| Formula | Symmetry | Theory | Formation energy [eV per atom] |
|---|---|---|---|
| GaAlSeS | P-3m1 | rVV10 | -0.73 |